Calculated properties

r2SCAN with HSE06 band edges run on ordered In0.5Al0.5N (Pna21, #33), N(i) finished: number of unpaired electrons in the +3 charge state = 0.00, number of unpaired electrons in the +2 charge state = 1, number of unpaired electrons in the +1 charge state = 2, number of unpaired electrons in the 0 charge state = 1
PBE0 run on ordered Hf0.5Zr0.5O2 (Pc, #7), (F(O) + V(O)) complex, an ordered alloy finished: pairing energy for F(O)• + V(O)•• -> (F(O)–V(O))••• (positive if bound) = -0.24 eV, pairing energy for F(O)• + V(O)• -> (F(O)–V(O))•• (positive if bound) = -0.13 eV, pairing energy for F(O)• + V(O)× -> (F(O)–V(O))• (positive if bound) = 0.05 eV, pairing energy for F(O)• + V(O)′ -> (F(O)–V(O))× (positive if bound) = 0.21 eV, pairing energy for F(O)′ + V(O)′′ -> (F(O)–V(O))′′′ (positive if bound) = 0.81 eV
r²SCAN run on AgMgVO4(1 0 0) slab (Pnma, #62), top layer O, then V, Ag and 3 O, from the bulk band edges finished: electron affinity (EA) = 5.1 eV
r2SCAN with HSE06 band edges run on rutile SnO2 (P42/mnm), Sn vacancy finished: charge-state transition level (0/1+) referenced to the VBM = 1.34 eV, charge-state transition level (0/1+) under the CBM = 1.50 eV, charge-state transition level (2−/0) referenced to the VBM = 2.11 eV, charge-state transition level (2−/0) under the CBM = 0.73 eV, charge-state transition level (3−/2−) referenced to the VBM = 2.15 eV, charge-state transition level (3−/2−) under the CBM = 0.69 eV